When Mg3 Rh5 Si6 [Pmmn] is calculated with r2SCAN, the Bader volume averaged over Mg sites is 5.8 Å³, the Bader volume averaged over Rh sites is 21.9 Å³ and the Bader volume averaged over Si sites is 13.6 Å³.
We ran r2SCAN on Au3 Cu3 Pd1 [R-3] and found that its Bader volume averaged over Pd sites is 15.7 Å³, its Bader volume averaged over Cu sites is 11.3 Å³ and its Bader volume averaged over Au sites is 17.7 Å³.
When C2 Mg3 O7 [I-42m] is calculated with r2SCAN, the theoretical bandgap is 4.5 eV.
When Au1 Pd3 Sb4 Sr2 [P-4m2] is calculated with r2SCAN, the palladium 4d occupation number per atom is 9.4, the palladium 4d band centre (filled states only, Fermi level at zero) is -3.29 eV, the gold 5d occupation number per atom is 9.7, the gold 5d band centre (filled states only, Fermi level at zero) is -4.99 eV, the antimony 5s occupation number per atom is 1.7 and the antimony 5s band centre (filled states only, Fermi level at zero) is -9.63 eV.
We ran r2SCAN on Ag1 Al3 Ba2 [Cm] and found that its L* (CIELAB colour) is 75, its redness (a*) is -1, its colour coordinate b* is 2 and its C*ab is 3.
When ordered Na0.5Li1.5USe3 [C2/m] is calculated with r2SCAN, the enthalpy of formation is -1.5 eV per atom.
When Bi2 O9 Se3 [P21/c] is calculated with r2SCAN shifted to the HSE06 gap, the static index of refraction (electronic only) is 2.04, the high-frequency relative permittivity is 4.18, the n at 589 nm is 2.10, the zero-frequency electronic birefringence Δn(0) is 0.027, the birefringence at a wavelength of 589 nm is 0.031 and the Abbe's number is 27.
We ran HSE06 on Ce2 N4 Sr1 Zn1 [Cmcm] and found that its theoretical bandgap is 2.3 eV.